Simulation summary

Q: What does harmonic transition-state theory on rev-vdW-DF2 give for CH<sub>2</sub>C* → CHC* + H* on Ir(100) (remark: this method missed its lab check on barriers)?
A: The log10 of the rate constant of the forward reaction in s⁻¹ at 200 °C is 9.7, the log10 of the rate constant of the forward reaction in s⁻¹ at 300 °C is 10.2, the log10 of the rate constant of the forward reaction in s⁻¹ at 400 °C is 10.6 and the log10 of the site-normalized backward rate constant in s⁻¹ at unit coverages, 300 °C is 6.2.

Q: What does harmonic transition-state theory on RPBE//rev-vdW-DF2 give for *(CH₃)₂NNH₂ → *CH₃N(CH₂)NH₂ + *H on CH₂CHCH₂*-precovered Rh(111), 3.0 CH₂CHCH₂* nm⁻² (1.01 nm² surface supercell) (remark: the barrier may be too high, as the path starts above the reactants' lowest state; the layer rearranges into a higher form than its reference, and a lower one may exist; may be too fast, as any rise to the separated fragments isn't counted; the reactant is unbound in this method, so this means little)?
A: The log10 of the rate constant of the forward reaction in s⁻¹ at 200 °C is 2.2, the log10 of the rate constant of the forward reaction in s⁻¹ at 300 °C is 4.1 and the log10 of the rate constant of the forward reaction in s⁻¹ at 400 °C is 5.5.

Task: estimate the harmonic transition-state theory on optB88-vdW//rev-vdW-DF2 result for the reaction H2O* → OH* + H* on Ru(0001) precovered with 2.9 tmm per nm² (1.02 nm² cell, tmm: trimethylenemethane) (remark: the same calculation in rev-vdW-DF2 missed its lab check on clean surfaces' barriers).
Answer: log10 of the rate constant of the forward reaction in s⁻¹ at 200 °C 4.5, log10 of the rate constant of the forward reaction in s⁻¹ at 300 °C 5.4, log10 of the rate constant of the forward reaction in s⁻¹ at 400 °C 6.1, log10 of the site-normalized backward rate constant in s⁻¹ at unit coverages, 300 °C 4.0 and log10(reaction probability per collision from the gas) at 300 °C, site blocking by the layer ignored -6.1

Q: What does harmonic transition-state theory on optB88-vdW//rev-vdW-DF2 give for the reaction TiCpCl* → Ti(Cp)* + Cl* on Si/Ti-terminated C54-TiSi2(131) (axes a < b < c) (remark: the same calculation in rev-vdW-DF2 missed its lab check on barriers)?
A: The log10 of the rate constant of the forward reaction in s⁻¹ at 200 °C is 1.2, the log10 of the rate constant of the forward reaction in s⁻¹ at 300 °C is 3.3, the log10 of the rate constant of the forward reaction in s⁻¹ at 400 °C is 4.8 and the log10 of the site-normalized backward rate constant in s⁻¹ at unit coverages, 300 °C is 9.3.

Task: estimate the harmonic transition-state theory on RPBE//rev-vdW-DF2 result for the reaction ZrCpCl2* → ZrCl2* + (Cp)* on Al-terminated D023-ZrAl3(110) (remark: only an estimate, as no saddle converged).
Answer: log10 of the rate constant of the forward reaction in s⁻¹ at 200 °C -2.4, log10 of the rate constant of the forward reaction in s⁻¹ at 300 °C 0.5, log10 of the rate constant of the forward reaction in s⁻¹ at 400 °C 2.5 and log10 of the site-normalized backward rate constant in s⁻¹ at unit coverages, 300 °C 4.4

Task: estimate the harmonic transition-state theory on RPBE//rev-vdW-DF2 result for the reaction MoH2Cp2* → MoH2(cyclo[CCHCHCHCH])(Cp)* + H* on Mo(110) precovered with 4.6 H per nm² (slab area 1.75 × 10⁻¹⁴ cm² per cell) (remark: an adsorbate's ring lies on the surface, and has nearly left its metal; may be too fast, as any rise to the separated fragments isn't counted).
Answer: log10 of the rate constant of the forward reaction in s⁻¹ at 200 °C 4.1, log10 of the rate constant of the forward reaction in s⁻¹ at 300 °C 5.6 and log10 of the rate constant of the forward reaction in s⁻¹ at 400 °C 6.8

Q: What does harmonic transition-state theory on RPBE//rev-vdW-DF2 give for Si<sub>3</sub>H<sub>8</sub>* → SiH<sub>3</sub>SiH<sub>2</sub>SiH<sub>2</sub>* + H* on a CoSi(100) slab (Co/Si-terminated) with a preadsorbed EtCp coverage of 1.9 nm⁻² (slab area 1.56 × 10⁻¹⁴ cm² per cell) (remark: it may split as it lands; the barrier may be too low, as DFT didn't follow the whole path)?
A: The log10 of the rate constant of the forward reaction in s⁻¹ at 200 °C is 12.9, the log10 of the rate constant of the forward reaction in s⁻¹ at 300 °C is 13.0 and the log10 of the rate constant of the forward reaction in s⁻¹ at 400 °C is 13.1.

Q: What does harmonic transition-state theory on optB88-vdW//rev-vdW-DF2 give for the reaction Al(CH3CH(CH2)CH3)2(iPr-amd)* → Al(CH3CH(CH2)CH3)2* + iPr-amd* on Al-terminated NiAl(100) (iPr-amd: N,N'-diisopropylacetamidinate) (remark: the same calculation in rev-vdW-DF2 missed its lab check on barriers)?
A: The log10 of the rate constant of the forward reaction in s⁻¹ at 200 °C is 12.1, the log10 of the rate constant of the forward reaction in s⁻¹ at 300 °C is 12.4, the log10 of the rate constant of the forward reaction in s⁻¹ at 400 °C is 12.6, the log10 of the site-normalized backward rate constant in s⁻¹ at unit coverages, 300 °C is 1.9 and the log10 of the reaction probability per incident gas molecule at 300 °C is 0.0.

Q: What does harmonic transition-state theory on optB88-vdW//rev-vdW-DF2 give for the reaction Al(N(CH3)2)I* → AlI* + N(CH3)2* on Al/Cu-terminated η2-CuAl(001) (axes b < c < a) (remark: the same calculation in rev-vdW-DF2 missed its lab check on barriers; a lower path, on which other bonds change too, may exist)?
A: The log10 of the rate constant of the forward reaction in s⁻¹ at 200 °C is 1.8, the log10 of the rate constant of the forward reaction in s⁻¹ at 300 °C is 3.9, the log10 of the rate constant of the forward reaction in s⁻¹ at 400 °C is 5.4 and the log10 of the site-normalized backward rate constant in s⁻¹ at unit coverages, 300 °C is 7.5.

Task: estimate the harmonic transition-state theory on optB88-vdW//rev-vdW-DF2 result for Cl transfer to the surface (MoOCl<sub>4</sub>* → MoOCl<sub>3</sub>* + Cl*) on the Si-terminated (112) slab of tetragonal MoSi<sub>2</sub> with a preadsorbed H layer of 7.3 atoms nm⁻² (slab area 1.24 × 10⁻¹⁴ cm² per cell) (remark: the same calculation in rev-vdW-DF2 missed its lab check on clean surfaces' barriers; the layer rearranges into a higher form than its reference, and a lower one may exist; the saddle has no imaginary mode on a rigid slab; the surface itself rearranges; may be too fast, as any rise to the separated fragments isn't counted).
Answer: log10 of the rate constant of the forward reaction in s⁻¹ at 200 °C 9.4, log10 of the rate constant of the forward reaction in s⁻¹ at 300 °C 10.0 and log10 of the rate constant of the forward reaction in s⁻¹ at 400 °C 10.4

Task: estimate the harmonic transition-state theory on optB88-vdW//rev-vdW-DF2 result for the breakdown of surface-bound AlH(CH<sub>3</sub>)<sub>2</sub> to adsorbed AlH(CH<sub>3</sub>) and CH<sub>3</sub> fragments on Al-terminated θ-CuAl<sub>2</sub>(001) precovered with 6.8 × 10¹⁴ I atoms/cm² (slab area 1.46 × 10⁻¹⁴ cm² per cell) (remark: the same calculation in rev-vdW-DF2 missed its lab check on clean surfaces' barriers; the surface itself rearranges; an adsorbed state may be short-lived).
Answer: log10 of the rate constant of the forward reaction in s⁻¹ at 200 °C 1.5, log10 of the rate constant of the forward reaction in s⁻¹ at 300 °C 3.3 and log10 of the rate constant of the forward reaction in s⁻¹ at 400 °C 4.6

Q: What does harmonic transition-state theory on RPBE//rev-vdW-DF2 give for the dissociation of CH<sub>3</sub>I* into CH<sub>3</sub>* and I* on the Si-terminated HfSi(210) surface (lattice parameters b < c < a)?
A: The log10 of the rate constant of the forward reaction in s⁻¹ at 200 °C is 4.0, the log10 of the rate constant of the forward reaction in s⁻¹ at 300 °C is 5.5, the log10 of the rate constant of the forward reaction in s⁻¹ at 400 °C is 6.5, the log10 of the site-normalized backward rate constant in s⁻¹ at unit coverages, 300 °C is -0.1 and the log10 of the reaction probability per incident gas molecule at 300 °C is -6.6.

Task: estimate the harmonic transition-state theory on optB88-vdW//rev-vdW-DF2 result for the reaction cyclo[C(O)CH2CH2CCHCH2CH2CH]* + O* → cyclo[C(O)CCH2CH2CHCCH2CH2]* + OH* on Pt(111) (remark: the same calculation in rev-vdW-DF2 missed its lab check on barriers).
Answer: log10 of the forward rate coefficient in s⁻¹ per surface site at 200 °C, for unit coverages of the reactants 3.2, log10 of the forward rate coefficient in s⁻¹ per surface site at 300 °C, for unit coverages of the reactants 4.9, log10 of the forward rate coefficient in s⁻¹ per surface site at 400 °C, for unit coverages of the reactants 6.1 and log10 of the site-normalized backward rate constant in s⁻¹ at unit coverages, 300 °C 4.6

Task: estimate the harmonic transition-state theory on optB88-vdW//rev-vdW-DF2 result for dissociation of adsorbed AlH<sub>3</sub>Cl into AlH<sub>3</sub>* and Cl* on Al-terminated Ni<sub>2</sub>Al<sub>3</sub>(10-11) (remark: the same calculation in rev-vdW-DF2 missed its lab check on barriers).
Answer: log10 of the rate constant of the forward reaction in s⁻¹ at 200 °C 9.7, log10 of the rate constant of the forward reaction in s⁻¹ at 300 °C 10.2, log10 of the rate constant of the forward reaction in s⁻¹ at 400 °C 10.5 and log10 of the site-normalized backward rate constant in s⁻¹ at unit coverages, 300 °C 8.1

Task: estimate the harmonic transition-state theory on optB88-vdW//rev-vdW-DF2 result for Si<sub>3</sub>H<sub>8</sub>* → SiH<sub>3</sub>SiH<sub>2</sub>SiH<sub>2</sub>* + H* over Si-terminated tetragonal WSi<sub>2</sub>(112) in the presence of 4.8 CH<sub>3</sub> per nm² (slab area 1.24 × 10⁻¹⁴ cm² per cell) (remark: the same calculation in rev-vdW-DF2 missed its lab check on clean surfaces' barriers).
Answer: log10 of the rate constant of the forward reaction in s⁻¹ at 200 °C 2.2, log10 of the rate constant of the forward reaction in s⁻¹ at 300 °C 3.8, log10 of the rate constant of the forward reaction in s⁻¹ at 400 °C 5.0, log10 of the site-normalized backward rate constant in s⁻¹ at unit coverages, 300 °C 6.6 and log10(reaction probability per collision from the gas) at 300 °C, site blocking by the layer ignored -9.0